Simulation summary

Within LDA, TaTi2WMo2 (P4/mmm, tetragonal) (remark: doubtful: it includes the strain energy of another functional's geometry) is found to have a mixing energy relative to TaW3Mo2 and TaTi3Mo2 in the P4/mmm structure of 10.75 meV per atom.